{"formula": "1L-SnS2/1L-WTeSe", "xc": "r²SCAN+rVV10", "binding energy [meV/Å²]": 14.9, "spacing [Å]": 3.47, "interface dipole [eV]": 0.0214}
{"formula": "Ni(111) on Al2O3(100) (β-gallia structure)", "xc": "r²SCAN+rVV10", "spacing [Å]": 2.30}